DFT results

rhombohedral molybdenum(IV) sulfide, Zn_Mo defect, in the growth that favours it most, with chemical potentials relative to the elements of -1.95 eV for Zn and -2.97 eV for Mo by r²SCAN+rVV10 with HSE06 band edges (remark: an unsure finite-size correction; not checked against measurements) => E_f(q = -3, E_F = E_VBM) 7.06 eV, E_f(q = -4, E_F = E_VBM) 8.84 eV
the reaction Ti(CH3CH(CH3)OH)(CH3CH(CH3)O)2(NH)* → Ti(CH3CH(CH3)O)2(NH)* + CH3CH(CH3)OH* on N/Ti-terminated TiN(100) by r²SCAN+rVV10//rev-vdW-DF2 (remark: this method puts whole depositions too far uphill) => reaction energy at infinite separation of the adsorbed species 0.50 eV
slab model of the orthorhombic Pca21 Hf0.5Zr0.5O2 (101) surface (free-standing, 12 cation layers), polar axis c, Hf and Zr in alternate planes, with 1 × (OH⁻ added on the positive face and H⁺ added on the negative face) per 37 Å² cell by one-shot HSE06 on r²SCAN+rVV10 orbitals and geometries (remark: not checked against measurements; sensitive to the arrangement of H; the k-mesh can miss a band edge) => surface ionization energy at the positive end of the polarization 7.01 eV, VBM depth below the vacuum level of the negative polar face 6.58 eV, electron affinity χ of the positively poled surface 1.75 eV, electron affinity of the negative polar surface 1.33 eV, computed E_g (counting any surface states) 5.25 eV
a vacancy of O at the 180° domain wall on (010) in polar orthorhombic (Pca21) HfO2, with the tetragonal pattern reversed and the polar layers in register, which is locally Pbca, charge +2, defect at (0.25, 0.25, 0.25) of the non-polar parent's cell, 4-fold O site, one defect per 53 Å² of wall, wall moving with oxygen staying in its cation tetrahedron by PBEsol on r²SCAN+rVV10 geometries (remark: not checked against measurements) => ΔE‡ for motion of the undefected domain wall, same area of wall 1.937 eV
an isolated pair of neutral Ca and W atoms, lowest electronic state found, positive if the W end is positive by scalar-relativistic r²SCAN => dipole moment μ at an interatomic distance of 1.3 Å -0.27 D, dipole moment μ at an interatomic distance of 1.4 Å -1.05 D, dipole moment μ at an interatomic distance of 1.5 Å -1.75 D, dipole moment μ at an interatomic distance of 1.6 Å -2.46 D, dipole moment μ at an interatomic distance of 1.8 Å -3.92 D, dipole moment μ at an interatomic distance of 2 Å -5.00 D
an isolated pair of neutral Li and Na atoms, lowest electronic state found, classical scattering by the repulsive part of the potential, by centre-of-mass energy by scalar-relativistic Hartree-Fock (remark: not checked against measurements) => transport cross section at 100 eV 1.25 Å², transport cross section at 300 eV 0.540 Å², transport cross section at 1000 eV 0.167 Å², transport cross section at 3000 eV 0.0506 Å²
the gas-phase dissociative electron attachment e⁻ + Mg(NH2)(OiPr) → Mg(OiPr) + NH2⁻ by CCSD(T)//ωB97X-D3(BJ) (remark: not checked against measurements) => thermodynamic threshold energy at 0 K 2.85 eV
germanium (Fd-3m, #227), in compression along [110], other stresses relaxed by DFT (r2SCAN) => true stress in compression at 12% strain 20.2 GPa, true stress in compression at 14% strain 22.7 GPa, true stress in compression at 15% strain 23.0 GPa, true stress in compression at 15.5% strain 22.7 GPa, true stress in compression at 16% strain 20.6 GPa
FeI2 + CO dissociation channel of the isolated FeI2(CO) molecule by r²SCAN-D4//ωB97X-D3(BJ) (remark: not checked against measurements) => bond dissociation energy D_0 0.88 eV
ruthenium monoaluminide (Pm-3m, #221), Cu randomly substituted for Ru, 2.8 per 100 lattice sites, or 6% of the Ru sites by r²SCAN on PBEsol geometries => Fermi-level DOS per atom 0.70 states/(eV atom)
amorphous RuO2 film on Ru(0001) bearing 3.8 OH/nm² (model of the native oxide on Ru), reaction O-H* + HfCl4 → O-HfCl3* + HCl at a full inhibitor layer of (dimethylamino)trimethylsilane (bound by SiMe3(NMe2) + H* → SiC3H9* + C2H7N; 2.5 per nm²), 1.57 nm² cell by rev-vdW-DF2//r²SCAN+rVV10 (remark: not checked against measurements; its electronic state is in doubt; one patch of a glass that a learned potential made; other bonds change too; the inhibitors move aside, over an unknown barrier; the top may be a constrained point on the way into the layer) => apparent activation energy relative to the separated reactants 0.54 eV, ΔE_TS, inhibited minus uninhibited surface, each at its best site 1.20 eV
tetragonal palladium monoxide by DFT (r2SCAN) => cell parameter a 3.053 Å, lattice constant c 5.364 Å [lab value: a = 3.043 Å (tetragonal)]